Calculated properties

At the PET-OMat-S (machine-learned potential) level, In2PtBi2 (C2/c, no. 15) (+3.6% (001) biaxial strain, out-of-plane dimension fixed) shows a strain energy of 20.67 meV atom⁻¹ and an average of the two in-plane principal stresses (tension taken as positive) of 2.981 GPa.

According to DFT (PBE), Zn3PbSn2P6 (P-4m2, no. 115) (biaxially strained by -2.4% in the (100) plane) has a strain energy of 11.62 meV atom⁻¹ and an average of the two in-plane principal stresses (tension taken as positive) of -3.252 GPa.

According to DFT (PBE), Mg6CuSn (Amm2, no. 38) (biaxially strained by +2% in the (001) plane) (remark: doubtful) has a strain energy of 3.564 meV atom⁻¹.

At the PET-MAD-S 1.6 (machine-learned potential) level, a two-dimensional crystal of SnSSe (under an in-plane biaxial strain of -0.8%) shows a strain energy of 1.523 meV atom⁻¹ and a mean normal membrane stress (tension positive) of -0.761 N/m.

According to DFT (r2SCAN), ScGeSbTe4 (Cmme) (+1.6% biaxial strain in the (001) plane) has a strain energy of 3.705 meV atom⁻¹ and an average of the two in-plane principal stresses (tension taken as positive) of 1.266 GPa.

At the MACE-MPA-0 (machine-learned potential) level, TaNb2CN2 (Immm) (+1.5% biaxial strain in the (001) plane) shows a strain energy of 5.447 meV atom⁻¹ and an average of the two in-plane principal stresses (tension taken as positive) of 5.217 GPa.

According to SevenNet-0+D3(BJ) (machine-learned potential), WSeTe (P-3m1, no. 164) (biaxially strained by +2% in the (0001) plane) has a strain energy of 8.821 meV atom⁻¹ and an average of the two in-plane principal stresses (tension taken as positive) of 3.105 GPa.

According to PET-OMAD-S (machine-learned potential), NiTa2 (Fm-3m) (-1.6% uniaxial strain along [001]) has a strain energy of 0.918 meV atom⁻¹ and a σ_uniaxial (tensile > 0) of -1.063 GPa.

At the MACE-MPA-0 (machine-learned potential) level, natrite (sodium carbonate) (biaxially strained by +1.2% in the (100) plane) shows a strain energy of 0.969 meV atom⁻¹ and an average of the two in-plane principal stresses (tension taken as positive) of 1.042 GPa.

At the DFT (PBE) level, K3NaCr2O8 (P-3m1) (-1% uniaxial strain along [0001]) shows a strain energy of 0.374 meV atom⁻¹ and a σ_uniaxial (tensile > 0) of -0.648 GPa.

At the Stillinger-Weber (force field) level, ordered Cd0.875Zn0.125S (P3m1, no. 156) (biaxially strained by -0.8% in the (11-20) plane) shows a strain energy of 1.362 meV atom⁻¹ and an average of the two in-plane principal stresses (tension taken as positive) of -1.137 GPa.

According to PET-OMAD-S+D3(BJ) (machine-learned potential), Mg2SnSiN4 (I-4, no. 82) (biaxially strained by +3% in the (001) plane) has a strain energy of 7.166 meV atom⁻¹ and an average of the two in-plane principal stresses (tension taken as positive) of 3.256 GPa.

At the PBE+D3(BJ) level, Sn3S5Se (P3m1, no. 156) (uniaxially strained by -3% along [0001]) shows a strain energy of 2.416 meV atom⁻¹ and a σ_uniaxial (tensile > 0) of -0.981 GPa.

According to PET-MAD-S 1.6 (machine-learned potential), Sr2ZrSnO6 (I4/m, no. 87) (biaxially strained by +0.75% in the (001) plane) has a strain energy of 1.352 meV atom⁻¹ and an average of the two in-plane principal stresses (tension taken as positive) of 2.110 GPa.

According to DFT (PBEsol), Sn3GeSi2N8 (Pm, no. 6) (biaxially strained by -2.4% in the (001) plane) has a strain energy of 9.657 meV atom⁻¹ and an average of the two in-plane principal stresses (tension taken as positive) of -4.860 GPa.

According to PET-OMAD-S (machine-learned potential), NaLiAs2Se4 (Cm, no. 8) (uniaxially strained by +2% along [010]) has a strain energy of 2.177 meV atom⁻¹ and a σ_uniaxial (tensile > 0) of 1.548 GPa.

According to PET-OMat-S (machine-learned potential), RuSbAs (Pmn21, no. 31) (biaxially strained by -1% in the (010) plane) has a strain energy of 3.354 meV atom⁻¹ and an average of the two in-plane principal stresses (tension taken as positive) of -2.765 GPa.

According to PET-MAD-S 1.6 (machine-learned potential), Ga5AlN4As2 (P3m1, no. 156) (under +2.25% shear between [0001] and [1-100]) has a strain energy of 1.272 meV atom⁻¹ and a tangential stress of 1.254 GPa.

According to PET-MAD-S 1.6+D3(BJ) (machine-learned potential), AlB5N5P (Cm, no. 8) (under +2.25% shear between [100] and [010]) has a strain energy of 3.046 meV atom⁻¹ and a tangential stress of 4.005 GPa.

At the PET-MAD-S 1.6 (machine-learned potential) level, Sc5N4P (I4/m, no. 87) (+2.25% (001) biaxial strain, out-of-plane dimension fixed) shows a strain energy of 15.92 meV atom⁻¹ and an average of the two in-plane principal stresses (tension taken as positive) of 8.338 GPa.

At the GFN1-xTB (tight binding) level, Ge5Si (P3m1, no. 156) (biaxially strained by +1% in the (0001) plane) shows a strain energy of 2.005 meV atom⁻¹ and an average of the two in-plane principal stresses (tension taken as positive) of 1.326 GPa.

At the SevenNet-0 (machine-learned potential) level, Ta5MoC6 (C2/m, no. 12) (under +5.4% shear between [010] and [001]) shows a strain energy of 11.53 meV atom⁻¹ and a tangential stress of 6.230 GPa.

At the PBE+D3(BJ) level, Sb2Se2Te (R-3m, no. 166) (+3% (0001) biaxial strain, out-of-plane dimension fixed) shows a strain energy of 16.18 meV atom⁻¹ and an average of the two in-plane principal stresses (tension taken as positive) of 2.937 GPa.

According to SevenNet-l3i5 (machine-learned potential), SnGeSi2O8 (Cmm2, no. 35) (+1.6% (100) biaxial strain, out-of-plane dimension fixed) has a strain energy of 9.233 meV atom⁻¹ and an average of the two in-plane principal stresses (tension taken as positive) of 9.391 GPa.